Calculated properties

According to r²SCAN on HSE06 geometries, a pair made of a copper-for-zinc substitution and interstitial hydrogen in ZnO (charge +1, spin 1/2, about Cs symmetry, nucleus: Zn with 4 O at 1.96 to 2.02 Å, 3.04 Å from the atom with the most spin, mean of 2 alike) (remark: the isotropic part lacks core polarization) has an isotropic ⁶⁷Zn hyperfine coupling a of -3.34 MHz and an axial ⁶⁷Zn hyperfine coupling b (A∥ = a + 2b) of -0.41 MHz.